First-principles data

TiCo2IrSi5 in #156; MS-PBEl; density of states within about 0.2 eV of the Fermi level: 0.500 states/eV per atom